At the B3LYP-D4/C-PCM with 12 explicit outer waters level, [V(C₃H₂O₄)(H₂O)₄]+ (solvent: water) (octahedral, triplet, ligand bound by 2 carboxyl O; ligand, in any protonation state: malonate) shows a mean coordination bond length ⟨V–O(carboxyl)⟩ of 1.971 Å, an average V–OH₂ bond length of 2.041 Å, a number of hydrogen bonds accepted from the solute by outer-shell water molecules of 8 and a count of accepted hydrogen bonds from outer-sphere water of 3.